Simulation summary

compound, space group, case, theory, remark, formation energy [eV]
N3Nb4, No. 139, "neutral N vacancy (VN), the lowest of the inequivalent N sites, removed N referred to the pure element", DFT (r2SCAN), not checked against measurements, 2.46